DFT results

| crystal | symmetry | theory | electron mass (in the ab plane) [m_e] | electron mass (along c) [m_e] |
|---|---|---|---|---|
| rhombohedral GeBi$_{2}$Po$_{4}$ | R$\bar{3}$m, #166 | r2SCAN+rVV10 | 0.081 | 0.17 |